r²SCAN run on As2 Hf2 Ir1 Rh1 (Pm) finished: closest Hf–Rh contact distance = 2.61 angstrom, closest Rh–As contact distance = 2.61 angstrom, closest Ir–As contact distance = 2.62 angstrom